orthorhombic Mg8 Sr3 Zn3 (space group Immm)
functional: r2SCAN
interband ε2 (3 eV): 5.6
interband ε2 (5 eV): 2.1

tetragonal Al1 Ga1 Nb1 Zn1 (space group I-4m2)
functional: r2SCAN
absorption of a small sphere in water (400 to 700 nm): 8.9 μm²/μm³
absorption of a small sphere in water (700 to 1350 nm): 6.5 μm²/μm³